Simulation summary

r2SCAN predicts that Cd₂Tm (P6/mmm, #191) has an optical absorption per unit volume of a small spherical particle in water between 400 and 700 nm of 22 μm²/μm³ and an optical absorption per unit volume of a small spherical particle in water between 700 and 1350 nm of 6.3 μm²/μm³. r2SCAN gives Au₃CuBa₂Ge₄ (P4̄m2, #115) an optical absorption per unit volume of a small spherical particle in water between 400 and 700 nm of 22 μm²/μm³ and an optical absorption per unit volume of a small spherical particle in water between 700 and 1350 nm of 6.9 μm²/μm³. r2SCAN predicts that Al₉Pt₂Ba (I4₁/amd, #141) has an optical absorption per unit volume of a small spherical particle in water between 400 and 700 nm of 11 μm²/μm³ and an optical absorption per unit volume of a small spherical particle in water between 700 and 1350 nm of 3.2 μm²/μm³. r2SCAN predicts that Ag6AuSn (Pmm2) has an optical absorption per unit volume of a small spherical particle in water between 400 and 700 nm of 22 μm²/μm³ and an optical absorption per unit volume of a small spherical particle in water between 700 and 1350 nm of 2.4 μm²/μm³. r2SCAN gives Rh₅TaZr₆ (Immm, #71) an optical absorption per unit volume of a small spherical particle in water between 400 and 700 nm of 15 μm²/μm³ and an optical absorption per unit volume of a small spherical particle in water between 700 and 1350 nm of 3.8 μm²/μm³. r2SCAN gives Cu₂Co₃Ho (P6/mmm, #191) an optical absorption per unit volume of a small spherical particle in water between 400 and 700 nm of 15 μm²/μm³ and an optical absorption per unit volume of a small spherical particle in water between 700 and 1350 nm of 4.9 μm²/μm³. r2SCAN gives Mg4Ag4Zn3 (I4/mmm) an optical absorption per unit volume of a small spherical particle in water between 400 and 700 nm of 13 μm²/μm³ and an optical absorption per unit volume of a small spherical particle in water between 700 and 1350 nm of 2.8 μm²/μm³. r2SCAN gives Al₅IrCr (P4/mmm, #123) an optical absorption per unit volume of a small spherical particle in water between 400 and 700 nm of 16 μm²/μm³ and an optical absorption per unit volume of a small spherical particle in water between 700 and 1350 nm of 5.6 μm²/μm³. r2SCAN predicts that InPt₈Pd₂ (C2/m, #12) has an optical absorption per unit volume of a small spherical particle in water between 400 and 700 nm of 13 μm²/μm³ and an optical absorption per unit volume of a small spherical particle in water between 700 and 1350 nm of 2.6 μm²/μm³. r2SCAN predicts that MoNb₃Ta (Cm, #8) has an optical absorption per unit volume of a small spherical particle in water between 400 and 700 nm of 12 μm²/μm³ and an optical absorption per unit volume of a small spherical particle in water between 700 and 1350 nm of 4.2 μm²/μm³. r2SCAN predicts that Cu₂La₃Ge₃ (Cmcm, #63) has an optical absorption per unit volume of a small spherical particle in water between 400 and 700 nm of 15 μm²/μm³ and an optical absorption per unit volume of a small spherical particle in water between 700 and 1350 nm of 5.2 μm²/μm³. r2SCAN gives GaZrSc₂ (P4/mmm, #123) an optical absorption per unit volume of a small spherical particle in water between 400 and 700 nm of 19 μm²/μm³ and an optical absorption per unit volume of a small spherical particle in water between 700 and 1350 nm of 4.5 μm²/μm³. r2SCAN+rVV10 gives Y2InP (R-3m) an optical absorption per unit volume of a small spherical particle in water between 400 and 700 nm of 17 μm²/μm³ and an optical absorption per unit volume of a small spherical particle in water between 700 and 1350 nm of 8.5 μm²/μm³. r2SCAN gives SnAu₂Rb₂ (C2/c, #15) an optical absorption per unit volume of a small spherical particle in water between 400 and 700 nm of 24 μm²/μm³ and an optical absorption per unit volume of a small spherical particle in water between 700 and 1350 nm of 7.3 μm²/μm³. r2SCAN predicts that Al₇Cu₂Y₃ (R3̄m, #166) has an optical absorption per unit volume of a small spherical particle in water between 400 and 700 nm of 11 μm²/μm³ and an optical absorption per unit volume of a small spherical particle in water between 700 and 1350 nm of 4.0 μm²/μm³. r2SCAN+rVV10 gives Cu₃TeS (P2₁/m, #11) an optical absorption per unit volume of a small spherical particle in water between 400 and 700 nm of 9.3 μm²/μm³ and an optical absorption per unit volume of a small spherical particle in water between 700 and 1350 nm of 16 μm²/μm³. r2SCAN gives Pt₂Co₃V₃ (Pmmm, #47) an optical absorption per unit volume of a small spherical particle in water between 400 and 700 nm of 8.8 μm²/μm³ and an optical absorption per unit volume of a small spherical particle in water between 700 and 1350 nm of 3.6 μm²/μm³. r2SCAN gives Be₂₂W (Fd3̄m, #227) an optical absorption per unit volume of a small spherical particle in water between 400 and 700 nm of 13 μm²/μm³ and an optical absorption per unit volume of a small spherical particle in water between 700 and 1350 nm of 4.4 μm²/μm³. r2SCAN predicts that Sc₂Na₂Sb₂O (I4/mmm, #139) has an optical absorption per unit volume of a small spherical particle in water between 400 and 700 nm of 9.3 μm²/μm³ and an optical absorption per unit volume of a small spherical particle in water between 700 and 1350 nm of 4.4 μm²/μm³. r2SCAN predicts that Co₂La₃B₂N₃ (I4/mmm, #139) has an optical absorption per unit volume of a small spherical particle in water between 400 and 700 nm of 17 μm²/μm³ and an optical absorption per unit volume of a small spherical particle in water between 700 and 1350 nm of 5.1 μm²/μm³. r2SCAN gives Pd₄Hf₃P₃ (Pnma, #62) an optical absorption per unit volume of a small spherical particle in water between 400 and 700 nm of 11 μm²/μm³ and an optical absorption per unit volume of a small spherical particle in water between 700 and 1350 nm of 4.1 μm²/μm³. r2SCAN predicts that Zr4Al3 (P6/mmm) has an optical absorption per unit volume of a small spherical particle in water between 400 and 700 nm of 16 μm²/μm³ and an optical absorption per unit volume of a small spherical particle in water between 700 and 1350 nm of 4.1 μm²/μm³. r2SCAN gives CuAg3 (C2/m) an optical absorption per unit volume of a small spherical particle in water between 400 and 700 nm of 40 μm²/μm³ and an optical absorption per unit volume of a small spherical particle in water between 700 and 1350 nm of 0.53 μm²/μm³. r2SCAN predicts that SnAlPt₄Sc₂ (Amm2, #38) has an optical absorption per unit volume of a small spherical particle in water between 400 and 700 nm of 15 μm²/μm³ and an optical absorption per unit volume of a small spherical particle in water between 700 and 1350 nm of 5.1 μm²/μm³.